Simulation summary

At the collision-limit rate theory on ωB97M-V//ωB97X-D3(BJ) level, the gas-phase ligand exchange HfH2F2 + BH3 → HfH3F + BH2F (remark: not checked against measurements; no saddle was found, and the real rate may be far lower; the pair may be trapped as a complex) shows a log10 of an upper bound on the reaction probability per collision (100 °C, high-pressure limit) of -12.6, a log10 of an upper bound on the reaction probability per collision (200 °C, high-pressure limit) of -9.9, a log10 of an upper bound on the reaction probability per collision (300 °C, high-pressure limit) of -8.1 and a log10 of an upper bound on the reaction probability per collision (400 °C, high-pressure limit) of -6.9.

According to collision-limit rate theory on ωB97M-V//ωB97X-D3(BJ), the gas-phase reaction SnCl₂ + HN(CH₃)₂ → Sn(N(CH₃)₂)Cl + HCl (remark: this method missed its lab check on rates; no saddle was found, and the real rate may be far lower) has a log10 of an upper bound on the reaction probability per collision (100 °C, high-pressure limit) of -11.4, a log10 of an upper bound on the reaction probability per collision (200 °C, high-pressure limit) of -9.3, a log10 of an upper bound on the reaction probability per collision (300 °C, high-pressure limit) of -7.9 and a log10 of an upper bound on the reaction probability per collision (400 °C, high-pressure limit) of -6.9.

According to collision-limit rate theory on ωB97M-V//ωB97X-D3(BJ), the gas-phase ligand exchange Co(tmeda)Cl2 + SiH3N(CH3)2 → Co(N(CH3)2)(tmeda)Cl + SiH3Cl (tmeda: tetramethylethylenediamine) (remark: not checked against measurements; no saddle was found, and the real rate may be far lower) has a log10 of an upper bound on the reaction probability per collision (100 °C, high-pressure limit) of -13.9, a log10 of an upper bound on the reaction probability per collision (200 °C, high-pressure limit) of -11.2, a log10 of an upper bound on the reaction probability per collision (300 °C, high-pressure limit) of -9.4 and a log10 of an upper bound on the reaction probability per collision (400 °C, high-pressure limit) of -8.1.

According to collision-limit rate theory on ωB97M-V//ωB97X-D3(BJ), the vapor-phase ligand metathesis of CuI with SiH₂Cl₂ giving CuH and SiHCl₂I (remark: not checked against measurements; no saddle was found, and the real rate may be far lower; a second search found a slower path, over a saddle) has a log10 of an upper bound on the reaction probability per collision (100 °C, high-pressure limit) of -12.5, a log10 of an upper bound on the reaction probability per collision (200 °C, high-pressure limit) of -9.8, a log10 of an upper bound on the reaction probability per collision (300 °C, high-pressure limit) of -8.1 and a log10 of an upper bound on the reaction probability per collision (400 °C, high-pressure limit) of -6.9.

According to collision-limit rate theory on ωB97M-V//ωB97X-D3(BJ), the gas-phase ligand exchange Hf(N(CH3)2)4 + Zn(C2H5)2 → Hf(N(CH3)2)3(C2H5) + Zn(N(CH3)2)(C2H5) (remark: not checked against measurements; no saddle was found, and the real rate may be far lower) has a log10 of an upper bound on the reaction probability per collision (100 °C, high-pressure limit) of -9.2, a log10 of an upper bound on the reaction probability per collision (200 °C, high-pressure limit) of -7.1, a log10 of an upper bound on the reaction probability per collision (300 °C, high-pressure limit) of -5.7 and a log10 of an upper bound on the reaction probability per collision (400 °C, high-pressure limit) of -4.7.

At the collision-limit rate theory on ωB97M-V//ωB97X-D3(BJ) level, the vapor-phase ligand metathesis of NbH₃Cl₂ with BH₃ giving NbH₄Cl and BH₂Cl (remark: not checked against measurements; no saddle was found, and the real rate may be far lower; the pair may be trapped as a complex) shows a log10 of an upper bound on the reaction probability per collision (100 °C, high-pressure limit) of -14.2, a log10 of an upper bound on the reaction probability per collision (200 °C, high-pressure limit) of -11.0, a log10 of an upper bound on the reaction probability per collision (300 °C, high-pressure limit) of -8.9 and a log10 of an upper bound on the reaction probability per collision (400 °C, high-pressure limit) of -7.4.

At the collision-limit rate theory on ωB97M-V//ωB97X-D3(BJ) level, the vapor-phase ligand metathesis of WH₃(O)Cl with BH₃ giving WH₄(O) and BH₂Cl (remark: not checked against measurements; no saddle was found, and the real rate may be far lower; the pair may be trapped as a complex) shows a log10 of an upper bound on the reaction probability per collision (100 °C, high-pressure limit) of -12.3, a log10 of an upper bound on the reaction probability per collision (200 °C, high-pressure limit) of -9.6, a log10 of an upper bound on the reaction probability per collision (300 °C, high-pressure limit) of -7.8 and a log10 of an upper bound on the reaction probability per collision (400 °C, high-pressure limit) of -6.6.